DFT results

HSE06 predicts that BeCd4Se3Te2 [Imm2] (at 1 GPa) has a calculated bandgap of 1.43 eV.
HSE06 gives PbVO2H [P4/mmm] (on the lattice of BaVO2H) a lowest zone-center optical phonon frequency (negative if imaginary) of -170.6 cm^-1.
LDA gives 15R-zinc sulphide (+1.5% biaxial strain in the (0001) plane) an energy relative to the unstrained structure of 4.401 meV atom⁻¹ and a mean in-plane stress σ$_{∥}$ (positive = tensile) of 2.453 GPa.
PET-OMAD-S (machine-learned potential) predicts that Mg$_{2}$V$_{2}$Zr [I4/mmm] (remark: not the ground state) has an elastic stiffness coefficient c$_{11}$ of 161.4 GPa, an elastic stiffness coefficient c$_{12}$ of 26.58 GPa, an elastic stiffness coefficient c$_{13}$ of 49.56 GPa, an elastic stiffness coefficient c$_{33}$ of 134.7 GPa and an elastic stiffness coefficient c$_{44}$ of 34.58 GPa.
PBEsol predicts that Ti4WCo3 [P4/mmm] has a ΔH$_{f}$ of -0.30 eV per atom.
HSE06 gives CoNiGa$_{2}$ [P4/mmm] a magnetic moment of 0.38 μB per atom.
PET-OMat-S (machine-learned potential) gives PbSnSSe [P2/m] (-0.5% uniaxial strain along [100]) an energy relative to the unstrained structure of 0.092 meV atom⁻¹ and a σ (uniaxial, tension positive) of -0.213 GPa.
PBEsol gives TiNbAu [P4/nmm] (at 4 GPa) a D(E) averaged from about 0.2 eV below to about 0.2 eV above E$_{F}$ of 0.894 states/eV per atom.